Calculations on an O atom (bonded to 1 Ga and 3 Zn; 3.49 Å from the defect) at interstitial H (charge -1; as a hydroxyl; nearest metals Ga at 2.3 Å, Zn at 2.5 Å, In at 2.6 Å, In at 2.8 Å and Zn at 2.8 Å) in a-InGaZnO (In:Ga:Zn = 3:1:2) with r²SCAN (remark: such values missed their lab check; a learned potential made the glass; it may ionize in a larger cell; metals trap two of the electrons, and in HSE06 such forms are almost never as stable as charge +1) yield a ¹⁷O C_Q of -3.11 MHz and a quadrupolar asymmetry parameter η_Q of 0.45.
Calculations on an O atom (bonded to 3 In and 1 Ga; 3.13 Å from the defect) at an O vacancy holding one H (charge +1; as H on metal; the missing O was bonded to 2 In and 1 Ga; nearest metals Ga at 1.7 Å, In at 2.2 Å, In at 2.3 Å, In at 3.6 Å and In at 3.7 Å) in indium gallium oxide (amorphous, 1 In per 1 Ga) with LAK on r²SCAN geometries (remark: such values missed their lab check; a learned potential made the glass) yield a ¹⁷O C_Q of 1.20 MHz.
With r²SCAN, we obtain for an O atom (bonded to 2 In and 1 Ga; 2.83 Å from the defect) at interstitial H (charge +1; as a hydroxyl; nearest metals In at 2.7 Å, In at 2.7 Å, In at 2.8 Å, Ga at 3.1 Å and In at 3.5 Å) in indium gallium oxide (amorphous, 3 In per 1 Ga) (remark: such values missed their lab check; a learned potential made the glass) a ¹⁷O C_Q of 4.10 MHz and a quadrupolar asymmetry parameter η_Q of 0.64.
Calculations on an O atom (bonded to 4 In; 3.25 Å from the defect) at interstitial H (charge -1; as a hydroxyl; nearest metals Zn at 2.5 Å, Zn at 2.7 Å, In at 2.8 Å, In at 2.8 Å and In at 2.9 Å) in indium zinc oxide (amorphous, 5 In per 1 Zn) with r²SCAN (remark: such values missed their lab check; a learned potential made the glass; it may ionize in a larger cell; metals trap two of the electrons, and in HSE06 such forms are almost never as stable as charge +1) yield a ¹⁷O C_Q of 2.49 MHz and a quadrupolar asymmetry parameter η_Q of 0.34.
Calculations on an O atom (bonded to 3 Ga; 2.60 Å from the defect) at interstitial H (charge -1; as H on metal; nearest metals Ga at 1.6 Å, Zn at 2.4 Å, Ga at 2.8 Å, Zn at 2.9 Å and Ga at 3.0 Å) in amorphous In-Ga-Zn oxide (In:Ga:Zn = 1:4:1) with r²SCAN (remark: such values missed their lab check; a learned potential made the glass; usually not the lowest form at this charge) yield a ¹⁷O C_Q of 4.55 MHz and a quadrupolar asymmetry parameter η_Q of 0.40.
With LAK on r²SCAN geometries, we obtain for an O atom (bonded to 1 In and 3 Zn at 2.01 to 2.17 Å) in amorphous In-Zn oxide (In:Zn = 1:2) (defect-free, quenched sample 6) (remark: such values missed their lab check; a learned potential made the glass) a ¹⁷O C_Q of -1.06 MHz.
Calculations on an O atom (bonded to 1 In and 2 Ga; 3.49 Å from the defect) at an O vacancy with one H 2.4 Å away (charge -1; as H on metal; the missing O was bonded to 2 In, 1 Ga and 1 Zn; the metals nearest to the vacant site are In at 1.7 Å, Ga at 1.9 Å, Zn at 2.3 Å, In at 2.6 Å and Zn at 3.4 Å) in amorphous In-Ga-Zn oxide (In:Ga:Zn = 1:3:6) with HSE06 on r²SCAN geometries (remark: such values missed their lab check; a learned potential made the glass; it may ionize in a larger cell; metals trap two of the electrons, and in HSE06 such forms are almost never as stable as charge +1) yield a ¹⁷O C_Q of 4.61 MHz.
With r²SCAN, we obtain for an O atom (bonded to 2 In and 2 Ga; to 1 In and 2 Ga without the defect; 3.42 Å from the defect) at an O vacancy (charge 0; the missing O was bonded to 2 Ga and 1 Zn; nearest metals Ga at 0.9 Å, Ga at 2.0 Å, Zn at 2.2 Å, Zn at 2.9 Å and Ga at 3.2 Å) in amorphous In-Ga-Zn oxide (In:Ga:Zn = 2:3:1) (remark: such values missed their lab check; a learned potential made the glass; includes a lasting rearrangement of the glass; the sign means little, as η is near 1) a ¹⁷O C_Q of -2.37 MHz and a quadrupolar asymmetry parameter η_Q of 0.95.
Calculations on an O atom (bonded to 3 Ga; 3.00 Å from the defect) at an O vacancy (charge 0; the missing O was bonded to 2 Ga and 1 Zn; nearest metals Ga at 1.4 Å, Ga at 1.6 Å, Zn at 2.4 Å, Ga at 3.1 Å and Ga at 3.3 Å) in gallium zinc oxide (amorphous, 2 Ga per 1 Zn) with r²SCAN (remark: such values missed their lab check; a learned potential made the glass) yield a ¹⁷O C_Q of 6.49 MHz and a quadrupolar asymmetry parameter η_Q of 0.15.
With r²SCAN, we obtain for an O atom (bonded to 3 Ga; 3.85 Å from the defect) at an O vacancy with one H 3.9 Å away (charge +1; as H on metal; the missing O was bonded to 3 Ga; the metals nearest to the vacant site are Ga at 1.8 Å, Ga at 2.1 Å, Ga at 2.4 Å, Ga at 2.9 Å and Ga at 3.2 Å) in gallium zinc oxide (amorphous, 5 Ga per 1 Zn) (remark: such values missed their lab check; a learned potential made the glass) a ¹⁷O C_Q of 5.26 MHz and a quadrupolar asymmetry parameter η_Q of 0.77.
Calculations on an O atom (bonded to 3 Ga; 2.69 Å from the defect) at an O vacancy with one H 2.5 Å away (charge -1; as H on metal; the missing O was bonded to 1 Ga and 2 Zn; the metals nearest to the vacant site are Ga at 1.6 Å, Zn at 1.7 Å, Zn at 2.2 Å, Ga at 2.9 Å and Ga at 3.3 Å) in gallium zinc oxide (amorphous, 1 Ga per 1 Zn) with LAK on r²SCAN geometries (remark: such values missed their lab check; a learned potential made the glass; metals trap two of the electrons) yield a ¹⁷O C_Q of 4.53 MHz.
With LAK on r²SCAN geometries, we obtain for an O atom (bonded to 4 Zn; to 1 Ga and 3 Zn without the defect; 3.96 Å from the defect) at interstitial H (charge -1; as a hydroxyl; nearest metals Ga at 2.3 Å, Ga at 2.5 Å, Ga at 2.5 Å, Zn at 3.0 Å and Zn at 3.5 Å) in amorphous Ga-Zn oxide (Ga:Zn = 1:2) (remark: such values missed their lab check; a learned potential made the glass; metals trap two of the electrons, and in HSE06 such forms are almost never as stable as charge +1) a ¹⁷O C_Q of -0.79 MHz.
With r²SCAN, we obtain for an O atom (bonded to 1 In and 2 Ga; 3.89 Å from the defect) at an O vacancy holding one H (charge -1; as H on metal; the missing O was bonded to 3 Ga; nearest metals Ga at 1.9 Å, Ga at 2.1 Å, Ga at 2.4 Å, Ga at 2.7 Å and Ga at 3.4 Å) in indium gallium oxide (amorphous, 1 In per 2 Ga) (remark: such values missed their lab check; a learned potential made the glass; it may ionize in a larger cell; metals trap two of the electrons, and in HSE06 such forms are almost never as stable as charge +1) a ¹⁷O C_Q of 5.15 MHz and a quadrupolar asymmetry parameter η_Q of 0.11.
Calculations on an O atom (bonded to 3 In and 1 Zn at 2.06 to 2.25 Å) in indium zinc oxide (amorphous, 2 In per 1 Zn) (defect-free, quenched sample 8) with r²SCAN with semicore states (remark: such values missed their lab check; a learned potential made the glass) yield a ¹⁷O C_Q of 1.59 MHz.
Calculations on an O atom (bonded to 3 In and 1 Zn at 2.08 to 2.19 Å) in amorphous In-Zn oxide (In:Zn = 1:1) (defect-free, quenched sample 7) with r²SCAN with semicore states (remark: such values missed their lab check; a learned potential made the glass) yield a ¹⁷O C_Q of 3.37 MHz.
Calculations on an O atom (bonded to 1 In, 1 Ga and 1 Zn; to 2 In and 1 Ga without the defect; 1.99 Å from the defect) at an O vacancy (charge +2; the missing O was bonded to 2 In, 1 Ga and 1 Zn; nearest metals Zn at 2.2 Å, Ga at 2.3 Å, In at 2.5 Å, In at 2.5 Å and Ga at 3.2 Å) in amorphous In-Ga-Zn oxide (In:Ga:Zn = 4:1:1) with r²SCAN (remark: such values missed their lab check; a learned potential made the glass; includes a lasting rearrangement of the glass; the sign means little, as η is near 1) yield a ¹⁷O C_Q of -5.00 MHz and a quadrupolar asymmetry parameter η_Q of 0.95.
Calculations on an O atom (bonded to 1 In, 1 Ga and 1 Zn; 3.04 Å from the defect) at an O vacancy holding two H (charge +2; as one H on metal and a hydroxyl; the missing O was bonded to 1 Ga and 3 Zn; nearest metals Zn at 1.9 Å, Zn at 2.0 Å, Zn at 2.3 Å, Ga at 3.1 Å and Zn at 3.4 Å) in a-InGaZnO (In:Ga:Zn = 2:1:3) with r²SCAN (remark: such values missed their lab check; a learned potential made the glass) yield a ¹⁷O C_Q of 5.60 MHz and a quadrupolar asymmetry parameter η_Q of 0.20.
Calculations on an O atom (bonded to 1 In and 2 Ga at 1.88 to 2.07 Å) in indium gallium oxide (amorphous, 1 In per 5 Ga) (defect-free, quenched sample 5) with r²SCAN with semicore states (remark: such values missed their lab check; a learned potential made the glass) yield a ¹⁷O C_Q of 5.32 MHz.
With LAK on r²SCAN geometries, we obtain for an O atom (bonded to 1 In and 3 Zn; 3.16 Å from the defect) at an O vacancy (charge +2; the missing O was bonded to 4 Zn; nearest metals Zn at 2.2 Å, Zn at 2.2 Å, Zn at 2.3 Å, Zn at 2.6 Å and In at 2.9 Å) in indium zinc oxide (amorphous, 1 In per 5 Zn) (remark: such values missed their lab check; a learned potential made the glass) a ¹⁷O C_Q of 2.55 MHz.
Calculations on an O atom (bonded to 1 In and 3 Ga at 2.03 to 2.15 Å) in a-InGaZnO (In:Ga:Zn = 1:2:1) (defect-free, quenched sample 7) with r²SCAN with semicore states (remark: such values missed their lab check; a learned potential made the glass) yield a ¹⁷O C_Q of 2.38 MHz.
Calculations on an O atom (bonded to 1 In and 2 Zn; to 1 In and 3 Zn without the defect; 2.67 Å from the defect) at an O vacancy holding one H (charge +1; as H on metal; the missing O was bonded to 1 In and 3 Zn; nearest metals Zn at 1.8 Å, Zn at 1.8 Å, Zn at 2.0 Å, In at 2.4 Å and Ga at 3.6 Å) in a-InGaZnO (In:Ga:Zn = 1:1:4) with HSE06 on r²SCAN geometries (remark: such values missed their lab check; a learned potential made the glass) yield a ¹⁷O C_Q of -5.38 MHz.
With r²SCAN, we obtain for an O atom (neighbours Ga at 1.90 Å (which has 4 O), Zn at 2.06 Å (4 O), In at 2.10 Å (4 O), In at 2.29 Å (5 O); 2.2 Å from the defect) at an O vacancy (charge +2; the missing O was bonded to 2 In, 1 Ga and 1 Zn; nearest metals In at 2.1 Å, Zn at 2.3 Å, Ga at 2.5 Å, In at 2.7 Å and In at 3.4 Å) in a-InGaZnO (In:Ga:Zn = 4:2:3) (remark: such values missed their lab check; a learned potential made the glass) a ¹⁷O C_Q of 1.97 MHz and a quadrupolar asymmetry parameter η_Q of 0.27.
Calculations on an O atom (bonded to 3 Ga; 3.13 Å from the defect) at an O vacancy holding one H (charge -1; as H on metal; the missing O was bonded to 3 Ga; nearest metals Ga at 1.4 Å, Ga at 1.5 Å, Ga at 2.6 Å, Ga at 2.8 Å and Ga at 3.4 Å) in amorphous Ga2O3 (a-Ga2O3) with LAK on r²SCAN geometries (remark: such values missed their lab check; a learned potential made the glass; the structure isn't a minimum in HSE06; metals trap two of the electrons) yield a ¹⁷O C_Q of 4.57 MHz.
Calculations on an O atom (bonded to 1 Ga and 3 Zn; 2.81 Å from the defect) at an O vacancy holding one H (charge -1; as H on metal; the missing O was bonded to 1 Ga and 3 Zn; nearest metals Ga at 1.7 Å, Zn at 1.8 Å, Zn at 2.3 Å, Zn at 2.6 Å and Zn at 3.1 Å) in gallium zinc oxide (amorphous, 1 Ga per 5 Zn) with LAK on r²SCAN geometries (remark: such values missed their lab check; a learned potential made the glass; it may ionize in a larger cell; metals trap two of the electrons, and in HSE06 such forms are almost never as stable as charge +1) yield a ¹⁷O C_Q of 2.38 MHz.